Calculated properties

Calculations on a Hg dopant on a Si site in zinc-blende SiGe (an ordered alloy, charge 0, spin 1, about C3v symmetry, nucleus: Si with 4 Ge at 2.37 to 2.40 Å, 4.78 Å from the atom with the most spin, mean of 3 alike) with PBEsol on HSE06 geometries (remark: the ground state is unsure) yield a spin density integrated over the atom's Voronoi cell of 0.017 electrons.
With r2SCAN on HSE06 geometries, we obtain for N on O's site next to Ti on Hf's site in HfO2 [Pca21] (charge 0, spin 1/2, on the O site with 3 Hf at a mean 2.10 Å, about C1 symmetry, nucleus: Hf with 6 O at 2.02 to 2.26 Å and 1 N at 2.26 Å, 2.26 Å from the atom with the most spin) (remark: this charge is never the stable one; the electron may be partly the host's own) a spin density integrated over the atom's Voronoi cell of -0.007 electrons.